HSE06 predicts that a (001) slab of CrAsSe (space group P2₁3) (6.0 Å film) has a magnetic moment per atom of 1.00 μB per atom.
rMS-RPBEl gives In₅MnLa (space group P4/mmm) a magnetic moment per atom of 0.45 μB per atom.